* polar orthorhombic (Pca21) HfO2 with S on 1.56% of the anion sites, stress-free, Hf32O63S cell, uniform polarization reversal with the polar and spacer layers swapping roles: GGA-PBEsol (remark: the same calculation in r2SCAN+rVV10 missed its lab check; real films switch at far lower fields) forward-switching intrinsic Ec, from the steepest gradient of the energy–polarization path 13.8 MV/cm, theoretical intrinsic coercivity from the steepest slope of the polarization-reversal path, backward 13.0 MV/cm
* amorphous In-Ga-Zn-O (In:Ga:Zn = 3:2:1), O atom (neighbours Ga at 1.85 Å (which has 4 O), Zn at 1.95 Å (4 O), In at 2.16 Å (5 O)), defect-free, quenched sample 1, 1 eV broadening, energy scale calibrated to ZnO's measured peak: LAK with a full core hole on r2SCAN geometries (remark: such values missed their lab check; a learned potential made the glass) E_onset (O K-edge, σ = 0.25 Mb) 531.42 eV, O K-edge XAS centroid (528–548 eV) 538.45 eV, X-ray absorption peak energy Ep (O K edge, 1st of 5 peaks) 532.5 eV, hν at the 2nd of 5 O K-edge absorption maxima 534.1 eV, energy of the 3rd of 5 peaks in the O K-edge XAS spectrum 538.1 eV, photon energy of the 4th of 5 absorption maxima at the oxygen K edge 540.0 eV
* anatase TiO2(001) with 4.7 terminal OH groups per nm², hydroxylated, etch step *Ti + *OH + HI(g) → *Ti-I + H2O(g) (HI turning OH into H2O), 1.28 nm² cell: rev-vdW-DF2//r2SCAN+rVV10 (remark: not checked against measurements) reactant adsorption energy before reaction (negative means binding) -0.35 eV, energy of reaction between the separated reactants and the separated products 1.09 eV, overall reaction energy at the most favorable site found, separated reactants to separated products 0.08 eV, reaction energy from the separated reactants to the adsorbed products, before desorption -0.52 eV
* clean Ru(0001) surface, band of the in-plane vibration of H bonded to three Ru (the lower in wavenumber of 2 such; one mode per cell) at the reacting site before the step SiH3* → SiH2* + H* (earlier: SiH4 dissociates at its bond to H), 1.0 nm² cell: GGA-PBEsol (remark: such values missed their lab check in r2SCAN+rVV10; other bonds also changed, which the equation doesn't show) harmonic vibrational frequency 715 cm-1